{"formula": "a parallel bilayer of BN in Ab Bc stacking", "case": "sites lettered from the bottom, anions in capitals", "xc": "optB86b-vdW", "remark": "not checked against measurements; sensitive to the choice of valence shells", "van der Waals gap (distance between facing atomic planes) [angstrom]": 3.266}
{"formula": "two-layer vdW heterostructure stacked AbA BcB with WSe2 beneath WSSe (S-W-Se from the bottom)", "case": "stacking listed bottom to top, anions in uppercase, layers strained to a common in-plane lattice constant", "xc": "rev-vdW-DF2", "remark": "not checked against measurements; sensitive to the choice of valence shells", "van der Waals gap (distance between facing atomic planes) [angstrom]": 3.070}
{"formula": "two-layer InSe in parallel orientation (lower layer AbbA, upper layer BccB)", "case": "registry given bottom first, anions in caps", "xc": "optB86b-vdW", "remark": "not checked against measurements; sensitive to the choice of valence shells", "van der Waals gap (distance between facing atomic planes) [angstrom]": 3.017}